Computed values

rev-vdW-DF2 run on PbSe in Cmcm, +1.2% uniaxial strain along [100] finished: longest distance from Pb to its first shell of neighbours = 3.102 Å, mean transverse strain = -0.327 %
DFT-PBEsol run on BaPbTi2O6 in Pm, -0.5% biaxial strain in the (001) plane finished: longest distance from Pb to its first shell of neighbours = 2.617 Å, strain normal to the (001) plane = 0.344 %
DFT-PBEsol run on ZrHfPbBaO6 in Pmmm, (001) biaxial strain, ε = -1.5% finished: longest distance from Pb to its first shell of neighbours = 2.968 Å, strain normal to the (001) plane = 1.145 %
DFT-PBE run on Ag2PbO2 (silver plumbite) in C2/c, [100] axis strained uniaxially by -1% finished: longest distance from Pb to its first shell of neighbours = 2.487 Å, mean transverse strain = 0.389 %
DFT-PBEsol run on TiHfPb2O6 in Pmm2, (100) biaxial strain, ε = -0.5% finished: longest distance from Pb to its first shell of neighbours = 2.889 Å, strain normal to the (100) plane = 0.361 %
DFT-PBEsol run on Ti2ZrPb3O9 in Pmm2 finished: longest distance from Pb to its first shell of neighbours = 2.892 Å
DFT-r2SCAN run on Pb2ScKO6 in Amm2 finished: longest distance from Pb to its first shell of neighbours = 2.256 Å
DFT-PBEsol run on Pb2ZrTiO6 (PZT 50/50) in Amm2, [100] axis strained uniaxially by +1% finished: longest distance from Pb to its first shell of neighbours = 2.990 Å, mean transverse strain = -0.388 %
DFT-PBEsol run on PbTiBa2O6 in Amm2 finished: longest distance from Pb to its first shell of neighbours = 2.183 Å
DFT-r2SCAN run on PbSnGe2 in Pmn21, (001) biaxial strain, ε = -3% finished: longest distance from Pb to its first shell of neighbours = 2.715 Å, strain normal to the (001) plane = 2.802 %
DFT-PBE run on Pb3Se2Te in Immm, [010] axis strained uniaxially by -1.6% finished: longest distance from Pb to its first shell of neighbours = 3.265 Å, mean transverse strain = 0.128 %
DFT-PBEsol run on Nb2HfPb3O9 in Cmmm, (001) biaxial strain, ε = -3% finished: longest distance from Pb to its first shell of neighbours = 2.874 Å, strain normal to the (001) plane = 2.014 %
DFT-PBE run on Pb3Ti2SnO9 in Pm, +1.6% uniaxial strain along [010] finished: longest distance from Pb to its first shell of neighbours = 2.960 Å, mean transverse strain = -0.800 %
DFT-r2SCAN run on PbSnSTe in Pmm2, -1.5% biaxial strain in the (001) plane finished: longest distance from Pb to its first shell of neighbours = 3.237 Å, strain normal to the (001) plane = 1.317 %
DFT-PBE run on Au4PbSnP4 in Amm2, -2.25% biaxial strain in the (001) plane finished: longest distance from Pb to its first shell of neighbours = 3.312 Å, strain normal to the (001) plane = 1.301 %
DFT-PBEsol run on Au2PbP2 in Cmcm, -1.5% biaxial strain in the (001) plane finished: longest distance from Pb to its first shell of neighbours = 3.252 Å, strain normal to the (001) plane = 0.929 %
DFT-PBE run on Pb2SSe in P21/m, -1.2% uniaxial strain along [001] finished: longest distance from Pb to its first shell of neighbours = 3.112 Å, mean transverse strain = 0.405 %
DFT-r2SCAN run on PbSi3C2Ge2 in Cmm2, [001] axis strained uniaxially by -1% finished: longest distance from Pb to its first shell of neighbours = 2.680 Å, mean transverse strain = 0.282 %
DFT-PBEsol run on SnPb7S4Se4 in Cmmm finished: longest distance from Pb to its first shell of neighbours = 3.017 Å
rev-vdW-DF2 run on PbO (lead(II) oxide) in Pmn21, (010) biaxial strain, ε = -1.6% finished: longest distance from Pb to its first shell of neighbours = 2.459 Å, strain normal to the (010) plane = 1.178 %
DFT-PBE run on PbGe9 in Imm2, [100] axis strained uniaxially by -4.5% finished: longest distance from Pb to its first shell of neighbours = 2.735 Å, mean transverse strain = 1.068 %
DFT-PBE run on PbMgGe2N4 in Cm, at 2.5 gigapascals finished: longest distance from Pb to its first shell of neighbours = 2.403 Å, change in volume = -2.688 %
DFT-PBE run on BaPbSn2O6 in Amm2, +1.6% biaxial strain in the (001) plane finished: longest distance from Pb to its first shell of neighbours = 2.407 Å, strain normal to the (001) plane = -0.990 %
DFT-PBEsol run on Sr2PbO4 (strontium orthoplumbate) in Pbam finished: longest distance from Pb to its first shell of neighbours = 2.297 Å